Calculated properties

Q: What does r2SCAN+rVV10 give for a single Ir adatom at a B step (with a triangular microfacet) of Hf(0001) (remark: this method missed its lab check on barriers; the adatom is metastable, as it's lower once it enters or rearranges the surface; the program warned about an electronic state; the slab's magnetism may be an artefact)?
A: The E<sub>a</sub> for step descent by hopping (initial state at the upper step edge) is 2.028 eV, the step-edge (Ehrlich–Schwoebel) barrier for interlayer hopping, descent saddle minus terrace saddle is 1.552 eV, the push-out barrier for step descent, from the upper edge is 0.572 eV and the Ehrlich–Schwöbel barrier via atomic exchange (saddle-point energy at the step minus that on the terrace) is 0.096 eV.